| Compound | Space group | Case | Method | Remark | Result |
|---|---|---|---|---|---|
| c-Si | - | selenium-arsenic pair (SeSi–AsSi), net spin moment: 0 μB for charge +1, 1 μB for charge 0 | HISS + one-dimensional multiphonon theory with HSE06 coupling | from an extrapolated curve; other routes probably dominate; such values missed their lab check badly, and real capture can be far faster | electron trapping cross-section at 300 K, direct multiphonon mechanism, trap charge +1 before capture 1.5e-14 cm² |
| OH-terminated amorphous SiO2 (4.1 OH nm⁻²) | - | N atom (in C12H34N4Zr; bonded to 2 C and Zr; one of 2 alike) of reacted Zr(NEtMe)4 (turned into C12H34N4Zr (with H2 from the slab, on O)), areal coverage of 0.69 per square nanometer | r2SCAN ΔSCF on r2SCAN+rVV10 geometries | not checked against measurements; one small patch, and a learned potential made the glass; the surface is metastable, as it has a lower form; other products may be lower | N 1s binding energy shift relative to N bonded to 2 C and Zr in gas-phase TEMAZ 1.16 eV; initial-state part of the N 1s shift (relative to N bonded to 2 C and Zr in gaseous Zr(NEtMe)4) 1.72 eV; final-state (screening) part of the N 1s shift (relative to N bonded to 2 C and Zr in gaseous Zr(NEtMe)4) -0.56 eV |
| 3R-MoS2 | R3m, no. 160 | hydrogen interstitial (H_i), using elemental reference phases for the atomic chemical potentials | r2SCAN+rVV10 with HSE06 band edges | a lower state may be missing; not checked against measurements | formation energy with the Fermi level at midgap 1.33 eV; lowest-formation-energy charge state at midgap 1 e |
| am-InGaZnO4 | - | O atom (bonded to 2 In and 1 Zn; 2.68 Å from the defect) at interstitial H (charge -1; as H on metal; nearest metals Zn at 1.6 Å, Zn at 1.7 Å, In at 3.2 Å, In at 3.2 Å and Ga at 3.3 Å) | DFT (r2SCAN) | not checked against measurements; a learned potential made the glass; usually not the lowest form at this charge; without the cell's charged background, about 0.2 eV higher per unit of positive charge; with the core hole its sign may differ | initial-state O 1s binding energy relative to the average for oxygen in the defect-free film -0.23 eV; change in the atom's initial-state O 1s binding energy on introducing the defect 0.04 eV |
| gas-phase electron-impact dissociative ionization PtS + e⁻ → Pt⁺ + S + 2e⁻ | - | - | CCSD(T)//ωB97X-D3(BJ) | not checked against measurements; a large triples correction; includes a large, rough spin-orbit shift | thermochemical threshold at 0 K 12.86 eV |
| amorphous phase of In-Ga-Zn-O with 2:1:1 cation stoichiometry | - | O atom (bonded to 2 In, 1 Ga and 1 Zn at 1.85 to 2.65 Å), quenched structure 6, no defects | HSE06 on r2SCAN geometries | such values missed their lab check; a learned potential made the glass | ¹⁷O C_Q 3.85 MHz |
| aqueous-phase acidic hydrolysis of the silicon–nitrogen bond by H3O⁺ in silicon nitride modeled as the Si(NH2)F2-NHSiH3 cluster | - | plus 3 explicit H2O, etchant conc. 1 M, proceeding associatively | DLPNO-CCSD(T)/CBS//B3LYP-D4 plus ωB97M-V/SMD solvation | this method missed its lab check; the change with temperature is unreliable; probably overstates the barrier, as another protonated group would leave first; ωB97M-V's Si-N barriers are far below those from measured etch rates | log10 of the Eyring rate constant per bond (s⁻¹) at 80 °C and 1 M etchant 6.3; log10 of the Eyring rate constant per bond (s⁻¹) at 160 °C and 1 M etchant 6.0 |
| ScCu4Sn | F-43m, no. 216 | cell and coordinates from the r²SCAN meta-GGA | HSE06 + Boltzmann transport with a constant relaxation time | the same calculation in r2SCAN missed its lab check on Hall coefficients for a constant mean free path; the lattice has imaginary phonons at 295 K in one or more functionals | normal Hall coefficient at 295 K (low field, negative for n-type conduction) -3.68 ×10⁻¹⁰ m³/C |
| wurtzite BeO | P6_3mc, no. 186 | gallium dopant on a beryllium site (GaBe), in the q = +1 charge state | DFT (PBEsol) | - | d(Ga–O) for the 3 closest O atoms 1.80 Å; Ga–O bond-stretching force constant (3 nearest O neighbours) 16.6 eV/Å²; distance between Ga and its 4th closest O neighbour 1.82 Å; k_stretch(Ga–O) for the 4th nearest O 14.8 eV/Å² |
| HfSiO4 | I4_1/amd, no. 141 | vacancy-vacancy pair (VO–VHf), charge -3, spin 1/2, about Cs symmetry, nucleus: O with 1 Si at 1.58 Å and 1 Hf at 1.97 Å, 3.5 Å from the atom with the most spin, mean of 2 alike | r2SCAN on HSE06 geometries | in a test radical the isotropic part was over 25% off the all-electron value | ¹⁷O isotropic hyperfine coupling constant -4.17 MHz; oxygen-17 anisotropic hyperfine constant b, defined by A∥ = a + 2b -1.51 MHz |
| bixbyite In2O3 | - | nitrogen-fluorine pair (NO–FO), charge +1, spin 1/2, about C1 symmetry, nucleus: N with 4 In at 2.11 to 2.54 Å, part of the defect and with the most spin | hybrid DFT (HSE06) | - | p-orbital spin population in the atom's PAW sphere 0.536 electrons |
| MoH adsorbed on Mo(321) | - | - | r2SCAN+rVV10//rev-vdW-DF2 | the same calculation in rev-vdW-DF2 missed its lab check | ΔE_f vs. Mo(s) and H2(g) -0.24 eV |
| transition state for the gas-phase protolysis reaction TiI4 + N2H4 → Ti(NH2NH)I3 + HI | - | singlet pathway, elementary step 1 of 2 | ωB97X-D3(BJ) | - | magnitude of the imaginary wavenumber 18 cm^-1; I–H bond length (additional bond between the reactants) 2.34 Å; Mayer bond index of the additional I–H bond joining the two reactants 0.27; Hirshfeld charge of the first reactant fragment -0.38 e |
| Al(CH3)2 adsorbed on the mixed aluminum/scandium-terminated (111) face of Al3Sc already carrying 16.4 aluminum adatoms per square nanometer | - | surface cell area 1.16 nm² | rev-vdW-DF2 | the surface itself rearranges; the layer rearranges into a lower form than its reference; an adsorbed state may be short-lived | ΔWF on adsorption 0.04 eV; largest harmonic frequency of the adsorbed species 3009 cm^-1 |
| O vacancy with added F near the interface of orthorhombic Hf0.5Zr0.5O2(100) on amorphous SiO2 | - | at a depth of 0.7 Å in orthorhombic Hf0.5Zr0.5O2, measured from interface 1 | HISS | one site in one model; shallow levels aren't counted | lowest-formation-energy charge state at the VBM of orthorhombic Hf0.5Zr0.5O2 1 e; stable charge state (E_F at CBM of orthorhombic Hf0.5Zr0.5O2) 0.00 e |
| hexagonal La2O3 | P-3m1 | interstitial H next to interstitial H, charge -1, spin 1/2, about C2 symmetry, nucleus: La with 7 O at 2.35 to 2.87 Å and 1 H at 2.66 Å, 4.78 Å from the atom with the most spin, mean of 2 alike | DD-PBE0 on HSE06 geometries | this charge is never the stable one | local spin population from Voronoi analysis 0.003 electrons |
| bond scission of adsorbed PF2O that gives PF2* and O* on platinum (111) | - | - | r2SCAN+rVV10//rev-vdW-DF2 | not checked against measurements | ΔE of reaction with adsorbates at infinite separation 0.73 eV |
| gas-phase reaction AlH3(SMe2) → AlH3 + Me2S | - | - | a collision-limit estimate on ωB97M-V//PBE0-D3(BJ) | not checked against measurements | upper-limit estimate of log10(k_∞ / s⁻¹) at T = 200 °C 7.2; upper-limit estimate of log10(k_∞ / s⁻¹) at T = 300 °C 8.8; upper-limit estimate of log10(k_∞ / s⁻¹) at T = 400 °C 9.9 |
| non-polar Pbcn phase of HfO2 with 3.12% of the cations replaced by Ba and 1.56% of the O sites vacant for charge compensation | - | lattice-matched to the polar phase's (001) plane under +1% biaxial strain, own minimum-energy orientation, cation disorder from a single Hf31BaO63 SQS | DFT (PBEsol) | not checked against measurements | computed E_g (counting any defect levels) 3.94 eV |
| bare W(110) | - | reaction Mo(CO)6 → Mo(CO)5* + CO* at a full inhibitor layer of ethanol (bound by EtOH → C2H5O* + ½ H2; 6.7 per nm²), less one molecule per cell,, 1.48 nm² cell | optB88-vdW//r2SCAN+rVV10 | not checked against measurements; the inhibitors move aside, over an unknown barrier; the reference layer relaxed to a lower form; the top may be a constrained point on the way into the layer | transition-state energy referenced to the reactants at infinite separation 2.05 eV; shift of the transition-state energy by the inhibitor, inhibited less uninhibited surface, each at its best site 6.55 eV |
| an isolated pair of neutral Tc and Bi atoms | - | lowest electronic state found, relative to the separate atoms | scalar-relativistic PBE0 | not checked against measurements; lacks spin-orbit coupling, which matters here | interaction energy ΔE_int at 2 Å 2.233 eV; interaction energy ΔE_int at 2.2 Å -0.659 eV; interaction energy ΔE_int at 2.4 Å -1.745 eV |
| am-Ga2O3 | - | O atom (bonded to 2 Ga; 1.97 Å from the defect) at interstitial H (charge +1; as a hydroxyl; nearest metals Ga at 2.4 Å, Ga at 2.5 Å, Ga at 2.8 Å, Ga at 3.3 Å and Ga at 3.3 Å) | HSE06 on r2SCAN geometries | such values missed their lab check; a learned potential made the glass; includes a lasting rearrangement of the glass | ¹⁷O C_Q -6.99 MHz |
| Cl2 adsorbed on Ge(100)-(2×1), with one H on each dimer atom | - | coverage 0.78 per nm², reacted: split into 2 × Cl (on Ge), 1 Cl-Cl bond opened | rev-vdW-DF2//r2SCAN+rVV10 | not checked against measurements; other products may be lower | energy change on reactive adsorption of the gas-phase molecule (negative if exothermic) -2.87 eV |
| zinc-blende GaAs | - | lanthanum hopping between interstitial positions, path: the lowest for long-range travel, charge +3 | hybrid DFT (HSE06) | the same calculation in r2SCAN missed its lab check | volume of migration, defined as +∂E_m/∂p 4.8 Å3; minimum ∂E_m/∂ε_biax over orientations, (001) plane, tensile strain positive -53 meV/%; rate of change of the diffusion barrier with equibiaxial tensile strain in the (001) plane, highest value over orientations 31 meV/%; min. dE_m/dε over orientations (uniaxial stress ∥ [110], tensile ε > 0) -33 meV/%; (∂E_m/∂ε)_max over orientations, uniaxial stress along [110], tension positive 63 meV/% |
| thermal ALD of CoAl on Al/Co-terminated CoAl(110) from Co2(CO)8, then Al(CH3)3 | - | doses: 10 Pa for 2 s then 100 Pa for 10 s, with 5 s purges | a mean-field microkinetic model on rev-vdW-DF2 (worse than guessing on published processes) | this model missed its lab check; growth from the precursor alone may be false; the model has no sink for the precursor's carbon, so any that stays limits growth; no growth of CoAl, with solid C favoured; that may be false, as this functional puts deposition too far uphill | net Al atom uptake per ALD cycle at 100 °C 0.00 atoms/nm²; net Co atom uptake per ALD cycle at 100 °C 0.00 atoms/nm²; net Al atom uptake per ALD cycle at 300 °C 0.00 atoms/nm²; net Co atom uptake per ALD cycle at 300 °C 0.00 atoms/nm² |
| amorphous phase of In-Ga-Zn-O with 2:1:2 cation stoichiometry | - | O atom (neighbours Zn at 1.97 Å (which has 4 O), Ga at 2.02 Å (5 O), In at 2.13 Å (5 O), In at 2.17 Å (4 O); 3.69 Å from the defect) at an O vacancy (charge +1; the missing O was bonded to 2 In and 2 Zn; nearest metals In at 2.3 Å, In at 2.3 Å, Zn at 2.7 Å, Zn at 3.1 Å and In at 3.7 Å) | LAK on r2SCAN geometries | not checked against measurements; a learned potential made the glass; it may ionize in a larger cell; this form is never the stable one in HSE06 | ¹⁷O isotropic hyperfine coupling constant -48.8 MHz; smallest-magnitude principal value of the ¹⁷O hyperfine tensor -43.1 MHz; principal value of A(¹⁷O) with the second-largest magnitude -43.2 MHz; principal ¹⁷O hyperfine coupling constant of largest magnitude -60.0 MHz |
| gaseous TiOF | - | name: fluorooxotitanium | ωB97M-V//ωB97X-D3(BJ) | - | Ti 3d character of the vertically ionized orbital 88 %; fraction of the vertically ionized orbital outside the occupied free-atom shells 8 %; √⟨r²⟩ of the orbital emptied upon vertical ionization 1.1 Å |
| wurtzite GaN doped with 33.3% Sc on the cation sites | - | (0001) film under +3% biaxial strain, one quasirandom Ga32Sc16N48 supercell, lowest of the unconstrained polarization-reversal paths found, 48 f.u. reversed | HSE06 on r2SCAN+rVV10 geometries | - | computed E_g (at the transition state) 3.06 eV |
| HfF⁻ formation from gaseous HfF(NH3) by electron-induced dipolar dissociation with loss of NH3⁺ | - | - | PBE0-D3(BJ)//ωB97X-D3(BJ) | not checked against measurements | thermochemical threshold at 0 K 10.75 eV |
| (10-10) face of AlN whose topmost Al atoms each carry one NH2 and whose topmost N atoms each carry one H | - | band of the rock of CH3 bonded to Si (mixed with the antisymmetric Si-C stretch of CH3 bonded to Si; the 3rd highest in wavenumber of 3 such; 2 modes per cell) at the reacting site after the step N-H* + SiMe3(NMe2) → N-SiMe3* + HNMe2, cell area 0.9 nm² | r2SCAN+rVV10 | not checked against measurements; the product may have lower forms | IR band intensity per simulation cell (electric field along the surface normal) 0.4 km/mol |
| Cu | Fm-3m, no. 225 | substitutional-interstitial Ag-H pair (Ag on the Cu site), 108-atom host supercell | DFT (r2SCAN) | not checked against measurements | binding energy of the lowest-energy configuration found (positive = attractive) 0.015 eV |
| reaction Ir(cod)(Cp)* + O* → Ir(cod)* + cyclo[CH(O)CHCHCHCH]* on Ir(111) | - | cod: 1,5-cyclooctadiene | optB88-vdW//rev-vdW-DF2 | this method puts whole depositions too far uphill | ΔE of reaction with adsorbates at infinite separation -2.39 eV |